[MS0] BaAu2SnS4 (010) (space group #23), 11.5 Å thick layer: electron affinity χ = 4.2 eV
[r²SCAN+rVV10] NbNi2Al5 (space group #139) (remark: doubtful: it includes the strain energy of another functional's geometry): ΔH_f = -0.6 eV atom⁻¹
[LDA] Zr2NbPt9 (space group #123) (remark: doubtful: the average over energy may be far from the value at the Fermi level itself, and can even change the other way): D(E) averaged from about 0.4 eV below to about 0.4 eV above E_F = 0.703 states/eV per atom
[PBEsol+DMFT] TaVB4 (space group #191): largest local d moment surviving at long times in the paramagnet = 0.220 Bohr magnetons, maximum short-time (τ = 0) d-shell moment = 1.793 Bohr magnetons, quasiparticle mass enhancement = 1.173
[LDA] Co2TlSe2 (space group I4/mmm), (101) surface, 3.6 Å film (remark: doubtful): work function φ = 4.6 eV
[PBEsol] RaMnSbF (space group P4/nmm), (100) surface, 4.5 Å film (remark: not the ground state): D(E) averaged from about 0.2 eV below to about 0.2 eV above E_F = 0.577 states/eV per atom, degree of spin polarisation around E_F = -45.80 %, largest local magnetic moment (spin contribution) = 3.329 Bohr magnetons
[r²SCAN+rVV10] kotulskite (PdTe) (space group #194) (remark: doubtful: it includes the strain energy of another functional's geometry): ΔH_f = -0.4 eV atom⁻¹ [measured: formation enthalpy = -37.7 kJ/mol (kotulskite, 298.15 K)]
[HSE06] BeZn3Se4 (space group P-43m), Cl substituting for Se, 1 in 16 (remark: doubtful: the moment doesn't fit the electron count, so bands are partly filled on this k-mesh): theoretical maximum gap around the Fermi energy = 2.126 eV, theoretical highest occupied to lowest unoccupied eigenvalue gap = 0.000 eV, net magnetic moment of the simulation cell (spin only) = 0.750 Bohr magnetons, largest local magnetic moment (spin contribution) = 0.049 Bohr magnetons
[PBEsol] CsCNSe (010) (space group #62), 6.3 Å thick layer: ionisation energy = 5.3 eV
[r²SCAN+rVV10] 2H-WTe2 (space group #194), Mn substituting for W (Mn_W), 1/8 substitution: lattice parameter along the a axis = 3.556 Å, unit cell dimension c = 14.18 Å, average nearest-neighbor distance at the 6-coordinate dopant site = 2.729 Å, relative change in mean atomic volume = 0.750 %
[r²SCAN] LiLa2RuO6 (space group C2/m), Co substituting for Ru, 1 in 4 (remark: not the ground state; doubtful: the moment doesn't fit the electron count, so bands are partly filled on this k-mesh): net magnetic moment of the simulation cell (spin only) = 9.344 Bohr magnetons, largest local magnetic moment (spin contribution) = 1.582 Bohr magnetons
[PBEsol] InGa3N2As2 (space group #156), neutral As vacancy (V_As) (next to 3 Ga and 1 In), 32-atom cell, μ_i = μ_i(pure element) (remark: doubtful): formation enthalpy = -0.5 eV